First-principles data

crystal & space group & method & remark & result & experiment \\
\hline
PtLiBr4 & P21/c, monoclinic & hybrid DFT (HSE06) & - & maximum absolute local magnetic moment on Pt (atomic-sphere integration) 0.52 μB; maximum absolute local magnetic moment on Br (atomic-sphere integration) 0.15 μB & - \\
Au3Zn5 & C2/m & DFT (r2SCAN) & - & unscreened plasma frequency 5.24 eV; root-mean-square Fermi velocity 10.9 ×10⁵ m/s; resistivity–mean free path product (ρλ) 20.8 ×10⁻¹⁶ Ω m²; ωp,min 5.11 eV; ħω_p (max) 5.44 eV; figure of merit ρλ along the optimal transport axis 18.4 ×10⁻¹⁶ Ω m² & - \\
YMn2Si2C & P4/mmm & DFT (r2SCAN) & - & computed electronic band gap 0.0 eV & - \\
Ga2FeSe2S2 & C2, monoclinic & DFT (r2SCAN) & - & maximum spin moment within an atomic sphere 3.29 μB & - \\
MgY2LaO & P4/mmm, tetragonal & DFT (r2SCAN) & - & unscreened plasma frequency 3.48 eV; root-mean-square Fermi velocity 4.03 ×10⁵ m/s; resistivity–mean free path product (ρλ) 16.8 ×10⁻¹⁶ Ω m²; ωp,min 3.46 eV; ħω_p (max) 3.48 eV; figure of merit ρλ along the optimal transport axis 16.6 ×10⁻¹⁶ Ω m² & - \\
FeZn2SbO6 & P21/m, monoclinic & r²SCAN+U shifted to the HSE06 gap & - & refractive index n (λ → ∞) 2.11; optical dielectric constant 4.46; index of refraction at 589 nm 2.18; birefringence Δn at long wavelengths 0.026; birefringence (λ = 589 nm) 0.036; Abbe number (νd) 20 & - \\
Ir5Mg2B2P & P4/mbm, tetragonal & DFT (r2SCAN) & - & electric field gradient (EFG) Vzz at magnesium nuclei 1.09 ×10²¹ V/m²; asymmetry parameter of the electric field gradient at Mg 0.00; Mg quadrupolar coupling magnitude 5.23 MHz; highest Mg NQR frequency 1.57 MHz; electric field gradient (EFG) Vzz at boron nuclei -0.32 ×10²¹ V/m²; asymmetry parameter of the electric field gradient at B 0.86 & - \\
Nb3CuSe6 & P63/mcm, hexagonal & DFT (r2SCAN) & - & interband part of Im ε(ω) at a photon energy of 3 eV 9.4; interband part of Im ε(ω) at a photon energy of 5 eV 11 & - \\
TlLaIn2Cl6 & R3 & r²SCAN+rVV10 shifted to the HSE06 gap & - & direct absorption onset at α = 1 μm⁻¹ 3.93 eV; computed offset of the absorption onset above the band gap 0.18 eV; direct absorption onset at α = 10 μm⁻¹ 4.00 eV; direct contribution to the absorption coefficient at 589 nm 0.00 per μm; limiting efficiency of a 0.5-micrometre-thick solar cell based on the direct absorption spectrum 0.1 % & - \\
In6Ni4Sr & I-42m, tetragonal & DFT (r2SCAN) & - & interband part of Im ε(ω) at a photon energy of 3 eV 17; interband part of Im ε(ω) at a photon energy of 5 eV 6.4 & - \\
BiSO4F & C2/m, monoclinic & DFT (r2SCAN) & - & electric field gradient (EFG) Vzz at bismuth nuclei -17.5 ×10²¹ V/m²; asymmetry parameter of the electric field gradient at Bi 0.12; Bi quadrupolar coupling magnitude 178 MHz; highest Bi NQR frequency 29.7 MHz; electric field gradient (EFG) Vzz at sulfur nuclei -2.58 ×10²¹ V/m²; asymmetry parameter of the electric field gradient at S 0.85 & - \\
CuRh2Sr & R3m, rhombohedral & DFT (r2SCAN) & - & elastic tensor component C11 217 GPa; elastic tensor component C12 91.2 GPa; elastic tensor component C13 17.7 GPa; elastic tensor component C33 114 GPa; elastic tensor component C44 11.2 GPa; elastic tensor component C14 6.3 GPa & - \\
bobjonesite (VO(SO4)·3H2O) & - & r²SCAN+U+rVV10 & - & E above hull 2 meV per atom; density 2.39 g cm⁻³ & (VO)SO4(H2O)3 (phase not stated): density 2.21 g/cm³ \\
CoBaLiH6 & P312, trigonal & DFT (r2SCAN) & - & energy spacing of the two uppermost valence bands 0.00 eV & - \\
AuNiNb & C2/m, monoclinic & DFT (r2SCAN) & - & niobium 4d density of states at the Fermi energy per eV per niobium atom 0.87; nickel 3d density of states at the Fermi energy per eV per nickel atom 0.48; gold 5d density of states at the Fermi energy per eV per gold atom 0.086 & - \\
Mg5ZrAu6 & Immm & DFT (r2SCAN) & - & unscreened plasma frequency 5.14 eV; root-mean-square Fermi velocity 7.05 ×10⁵ m/s; resistivity–mean free path product (ρλ) 14.0 ×10⁻¹⁶ Ω m²; ωp,min 4.17 eV; ħω_p (max) 5.92 eV; figure of merit ρλ along the optimal transport axis 11.2 ×10⁻¹⁶ Ω m² & - \\
VBeCsO4 & Pnma, orthorhombic & r²SCAN shifted to the HSE06 gap & - & real part of the refractive index for E ∥ a at 589 nm 1.88; nb(589 nm) 1.87; refractive index at 589 nm for light polarized along c 1.88 & - \\
Rh4Y3La & R-3m, rhombohedral & DFT (r2SCAN) & metallic, and in good metals electrons carry most of the heat & K/G 5.41; vl 4.06 km/s; transverse acoustic velocity 1.56 km/s; average speed of sound 1.77 km/s; Debye temperature (ΘD) 192 K; minimum lattice thermal conductivity κ_min 0.53 W m⁻¹ K⁻¹ & - \\
Sn2GaAu4Sb & P2/m, monoclinic & DFT (r2SCAN) & elastically unstable & elastic tensor component C11 101 GPa; elastic tensor component C12 63.2 GPa; elastic tensor component C13 82.8 GPa; elastic tensor component C22 121 GPa; elastic tensor component C23 85.2 GPa; elastic tensor component C33 82.9 GPa & - \\
TlFeP2O8 & C2/m, monoclinic & r²SCAN+U shifted to the HSE06 gap & - & refractive index n (λ → ∞) 1.88; optical dielectric constant 3.54; index of refraction at 589 nm 1.94; birefringence Δn at long wavelengths 0.133; birefringence (λ = 589 nm) 0.157; Abbe number (νd) 20 & - \\
MgAsS3 & C2/m & r²SCAN+rVV10 shifted to the HSE06 gap & - & refractive index n (λ → ∞) 2.41; optical dielectric constant 5.82; index of refraction at 589 nm 2.55; birefringence Δn at long wavelengths 0.309; birefringence (λ = 589 nm) 0.352; Abbe number (νd) 14 & - \\
VPbNa2Cl8 & P2/m, monoclinic & r²SCAN+U+rVV10 shifted to the HSE06 gap & - & refractive index n (λ → ∞) 2.93; optical dielectric constant 8.57; index of refraction at 589 nm 1.63; birefringence Δn at long wavelengths 1.676; birefringence (λ = 589 nm) 0.804; direct absorption onset at α = 1 μm⁻¹ 0.73 eV & - \\
RbN2H6I & C2/c, monoclinic & r²SCAN+rVV10 shifted to the HSE06 gap & - & n(589 nm) nearly ⊥ bc 1.66; nb(589 nm) 1.68; refractive index at 3° from [001] at a wavelength of 589 nm 1.71 & - \\
PuMg2Rb3Cl9 & P-3m1, trigonal & r²SCAN+U & - & VBM offset between the two spin channels 4.73 eV; width of the fully spin-polarized energy window above the CBM 0.17 eV & - \\